DFT results

Crystal  Space group  System  Functional  Remark  Isotropic HFCC of ²⁹Si [MHz]  ²⁹Si anisotropic hyperfine parameter b (with A∥ = a + 2b) [MHz]
4H-SiC  P63mc  Si on C's site next to vanadium (V, which isn't a vacancy) on Si's site, 4H polytype, charge 0, spin 1/2, on the quasi-cubic site of C and the quasi-cubic site of Si, about C1 symmetry, nucleus: Si with 3 Si at 2.18 to 2.19 Å and 1 V at 2.28 Å, part of the defect, 2.28 Å from the atom with the most spin  PBEsol on HSE06 geometries  the isotropic part lacks core polarization  32.3  -0.09